First-principles data

Mn1 Se4 Ti1 V1 [Cm, #8], spin spiral, turn angle 90° / GGA-PBEsol / magnetization M 0.00 Bohr magnetons per atom
LiMgFeO3 [Imm2], +1.5% uniaxial strain along [001] / SCAN / magnetization M 0.00 Bohr magnetons per atom
VCo2Pt [P4/mmm] / optB86b-vdW+SOC (remark: doubtful) / magnetization M 0.21 Bohr magnetons per atom
Al1 Mn3 Ta2 [Cmmm, #65] / SCAN+rVV10 / magnetization M 0.31 Bohr magnetons per atom
Mn4 Sc1 Ti1 [F-43m, #216], moments aligned ↑↑↓↓ / BLYP (remark: doubtful: the cell isn't fully relaxed) / magnetization M 0.00 Bohr magnetons per atom
Mn1 O3 Zr1 [R3c, #161], +0.75% biaxial strain parallel to (0001) / GGA-PBEsol / magnetization M 0.00 Bohr magnetons per atom
Fe1 Ge1 Sc1 [I4/mmm, #139], spin-polarized, FM / WC / magnetization M 0.08 Bohr magnetons per atom
Co4 Mo1 Pt1 [F-43m, #216], +3% biaxial strain parallel to (001) / DFT-LDA / magnetization M 0.43 Bohr magnetons per atom